DFT results

[PBEsol] HfGe₂SiO₈ [P3, No. 143]: effective mass of electrons = 0.82 m_0
[PBE+D3] AuCl [P63mc]: volume per atom = 23.0 Å^3/atom
[PBEsol] collapsed tetragonal Fe₂CaAs₂, -0.8% isotropic strain within the (110) plane: wavenumber of the lowest-lying optical phonon at the Brillouin zone centre (negative if imaginary) = 158.3 cm⁻¹
[PBEsol] pyrochlore Hf₂Y₂O₇ [Fd-3m, No. 227], -2% isotropic strain within the (001) plane: strain-induced change in total energy = 12.35 meV atom⁻¹, average in-plane stress (σxx + σyy)/2 (tensile > 0) = -7.689 GPa
[mBJ] ZnSnS2 [Pm]: directionally averaged hole effective mass (harmonic mean) = 0.553 m_0
[PBE] GaAg₂LuO₄ [P-1, No. 2], atomic ordering with P-1 symmetry: directionally averaged hole effective mass (harmonic mean) = 1.384 m_0, energy relative to the ordered C2/m structure = -11.11 meV atom⁻¹
[PBE] InAl₃P₄ [P-43m, No. 215]: calculated smallest valence-to-conduction band gap at the same k-point = 1.790 eV
[r2SCAN+rVV10] RhP₄ [Immm, No. 71] (remark: doubtful: it includes the strain energy of another functional's geometry): heat of formation = 0.10 eV/atom